Simulation summary

Crystal; Symmetry; Case; Theory; Result
V₂AlC MAX phase; -; +2% isotropic strain within the (0001) plane; r2SCAN meta-GGA; "density of states within about 0.2 eV of the Fermi level 0.567 states/eV per atom; energy relative to the unstrained cell 9.751 meV/atom; mean in-plane stress, positive in tension 6.673 GPa"
intermetallic TaMo; Cmmm; -; GGA-PBE; "density of states within about 0.2 eV of the Fermi level 0.714 states/eV per atom; mean Fermi velocity 6.584 10⁵ m/s"